Relaxed structures from a DFT study of the reaction O-Si(OH)(OEt)2* + H2O → O-Si(OH)2(OEt)* + EtOH (co-reactant's ligand exchange; following O-H* + Si(OEt)4 → O-Si(OEt)3* + EtOH and then O-Si(OEt)3* + H2O → O-Si(OH)(OEt)2* + EtOH; the grafted Si is bonded to one O of the surface) on α-cristobalite SiO2(101) with 4.9 single silanols per nm²

They can include metastable forms, forms that only their symmetry keeps from distorting, and reference structures, such as a clean host or a free molecule. Many lattices were held, and may come from another functional. Learned potentials proposed many of the starting structures, and made any amorphous part.

A slab (2 C, 22 H, 67 O and 33 Si atoms), relaxed in r2SCAN+rVV10 with the first 40 atoms held:
124
Lattice="12.8567 0 0 -2.0524 12.6918 0 0 0 25" pbc="T T F"
H 7.08 2.814 6
H 3.353 5.987 6
H -0.375 9.16 6
H 8.755 12.333 6
H 1.73 0.184 6.474
H 10.859 3.357 6.474
H 7.132 6.53 6.474
H 3.405 9.703 6.474
O 5.86 1.102 7.332
O 2.133 4.275 7.332
O 11.262 7.448 7.332
O 7.535 10.621 7.332
Si 6.589 2.542 7.355
Si 2.862 5.715 7.355
Si -0.866 8.888 7.355
Si 8.264 12.061 7.355
Si 2.254 0.294 7.843
O 9.266 0.518 7.774
Si 11.383 3.467 7.843
O 5.539 3.691 7.774
Si 7.656 6.64 7.843
O 1.812 6.864 7.774
Si 3.929 9.813 7.843
O 10.942 10.037 7.774
O 0 2.816 7.898
O 9.129 5.989 7.898
O 5.402 9.162 7.898
O 1.675 12.335 7.898
Si 5.232 0.017 8.345
O 2.383 1.84 8.29
Si 1.505 3.19 8.345
O 11.512 5.013 8.29
Si 10.634 6.363 8.345
O 7.785 8.186 8.29
Si 6.907 9.536 8.345
O 4.058 11.358 8.29
O 7.806 2.577 8.414
O 4.078 5.75 8.414
O 0.351 8.923 8.414
O 9.48 12.096 8.414
Si 9.111 1.722 8.849
Si 1.647 8.065 8.848
Si 10.773 11.237 8.846
O 10.41 2.68 8.864
Si 5.379 4.892 8.856
O 6.68 5.849 8.866
O 2.955 9.016 8.871
O -0.772 12.183 8.87
O 5.269 0.635 9.839
O 1.548 3.827 9.826
O 10.694 7.017 9.815
O 6.904 10.15 9.844
O 8.963 1.147 10.349
O 1.414 7.482 10.337
O 10.494 10.655 10.325
O 5.195 4.321 10.358
O 0.204 2.065 11.226
O 9.254 5.303 11.17
Si 10.034 6.719 11.248
O 1.848 11.595 11.239
Si 4.654 0.342 11.302
Si 0.93 3.513 11.279
O 5.544 8.472 11.339
Si 6.322 9.895 11.329
O 9 7.9 11.609
O 3.61 1.513 11.686
O -0.132 4.674 11.653
O 5.316 11.086 11.748
O -0.3 10.123 11.838
Si 11.084 10.786 11.821
Si 9.486 1.368 11.867
Si 5.706 4.484 11.889
Si 1.937 7.62 11.858
O 3.417 7 11.994
O 10.95 0.733 12.105
O 7.196 3.893 12.077
O 9.609 2.933 12.249
Si 8.736 4.287 12.328
O 5.795 6.041 12.325
O 2.056 9.171 12.319
Si 1.193 10.54 12.274
O -1.607 12.33 12.266
O 5.817 0.354 12.424
Si 12.509 1.044 12.368
O 2.103 3.548 12.389
O 11.196 6.71 12.373
Si 4.927 7.4 12.388
O 7.526 9.908 12.409
O 8.426 0.626 12.82
Si 3.406 2.676 12.802
O 4.7 3.649 12.839
Si -0.361 5.831 12.762
O 0.927 6.812 12.831
Si 8.82 9.013 12.773
O 10.115 9.986 12.839
Si 5.141 12.282 12.834
O 1.173 11.207 13.738
O -0.108 1.717 13.832
O 8.933 5.02 13.776
O 4.895 8.035 13.89
H 0.804 1.699 14.162
O 3.033 2.055 14.249
H 9.822 4.952 14.155
O -0.732 5.169 14.202
H 8.699 7.33 14.229
O 8.546 8.284 14.198
H 5.739 8.209 14.323
H -0.326 4.322 14.42
O 5.054 11.78 14.365
H 4.497 11.014 14.614
H 3.613 1.406 14.694
H -0.187 8.816 14.67
H 3.083 9.281 14.885
H -1.051 11.11 15.189
Si 1.84 11.195 15.216
H 5.475 0.046 15.313
O 3.119 10.168 15.263
H 11.076 8.737 15.422
O 2.477 12.669 15.52
C -0.737 9.013 15.597
C -0.653 10.471 15.987
O 0.695 10.869 16.292
H -0.332 8.375 16.385
H -1.232 10.665 16.893

A slab (2 C, 22 H, 67 O and 33 Si atoms), relaxed in r2SCAN+rVV10 with the first 40 atoms held:
124
Lattice="12.8567 0 0 -2.0524 12.6918 0 0 0 25" pbc="T T F"
H 7.08 2.814 6
H 3.353 5.987 6
H -0.375 9.16 6
H 8.755 12.333 6
H 1.73 0.184 6.474
H 10.859 3.357 6.474
H 7.132 6.53 6.474
H 3.405 9.703 6.474
O 5.86 1.102 7.332
O 2.133 4.275 7.332
O 11.262 7.448 7.332
O 7.535 10.621 7.332
Si 6.589 2.542 7.355
Si 2.862 5.715 7.355
Si -0.866 8.888 7.355
Si 8.264 12.061 7.355
Si 2.254 0.294 7.843
O 9.266 0.518 7.774
Si 11.383 3.467 7.843
O 5.539 3.691 7.774
Si 7.656 6.64 7.843
O 1.812 6.864 7.774
Si 3.929 9.813 7.843
O 10.942 10.037 7.774
O 0 2.816 7.898
O 9.129 5.989 7.898
O 5.402 9.162 7.898
O 1.675 12.335 7.898
Si 5.232 0.017 8.345
O 2.383 1.84 8.29
Si 1.505 3.19 8.345
O 11.512 5.013 8.29
Si 10.634 6.363 8.345
O 7.785 8.186 8.29
Si 6.907 9.536 8.345
O 4.058 11.358 8.29
O 7.806 2.577 8.414
O 4.078 5.75 8.414
O 0.351 8.923 8.414
O 9.48 12.096 8.414
Si 5.38 4.895 8.847
Si 1.652 8.067 8.847
Si 10.776 11.239 8.845
Si 9.102 1.718 8.851
O 10.411 2.668 8.868
O 6.683 5.85 8.864
O 2.954 9.022 8.867
O -0.774 12.19 8.87
O 5.238 0.65 9.836
O 1.544 3.781 9.849
O 10.674 6.981 9.84
O 6.964 10.183 9.818
O 8.873 1.138 10.34
O 5.191 4.32 10.337
O 1.456 7.488 10.342
O 10.539 10.651 10.328
O 5.544 8.479 11.209
Si 4.644 0.39 11.316
O 0.153 2.104 11.335
Si 0.95 3.518 11.323
O 9.341 5.228 11.264
Si 10.056 6.677 11.299
Si 6.34 9.887 11.27
O 1.82 11.653 11.278
O 5.311 11.068 11.646
O 3.63 1.569 11.742
O -0.084 4.716 11.668
O 9.007 7.839 11.684
Si 5.747 4.51 11.846
Si 2.02 7.665 11.848
Si 11.106 10.771 11.834
O 10.908 0.614 11.939
Si 9.433 1.271 11.852
O -0.271 10.128 11.911
O 7.206 3.836 11.992
O 3.489 7.026 12.002
O 5.895 6.071 12.246
Si 12.422 0.985 12.343
O 9.587 2.818 12.301
Si 5.025 7.424 12.329
O 2.129 9.221 12.276
Si 1.231 10.565 12.315
O -1.613 12.321 12.292
O 5.844 0.379 12.399
O 2.107 3.542 12.444
Si 8.731 4.196 12.363
O 11.234 6.684 12.419
O 7.512 9.869 12.377
O 8.439 0.477 12.845
O 4.712 3.774 12.823
Si -0.269 5.88 12.775
O 1.002 6.875 12.832
Si 8.818 9.01 12.797
O 10.122 9.965 12.82
Si 5.093 12.196 12.784
Si 3.47 2.747 12.862
O 8.777 4.844 13.847
O 5.255 8.039 13.816
O 1.288 11.207 13.792
O 12.562 1.476 13.899
H 4.994 8.953 13.995
H 12.211 2.338 14.148
H 9.609 5.187 14.189
O 4.863 11.414 14.191
O -0.503 5.22 14.251
O 8.653 8.407 14.288
H -0.902 8.668 14.29
O 3.42 2.23 14.374
H 7.805 7.991 14.485
H 2.809 1.529 14.679
H 0.269 5.16 14.82
H 4.14 11.695 14.762
H 0.979 0.43 14.872
Si 0.486 11.463 15.18
O 1.855 0.249 15.253
C -0.559 8.966 15.287
H 0.5 8.686 15.379
O -0.702 10.393 15.392
H 11.522 7.217 16.253
H 10.421 8.602 16.251
O 1.691 11.421 16.274
C 11.465 8.304 16.356
H 1.481 11.715 17.163
H -1.038 8.581 17.352
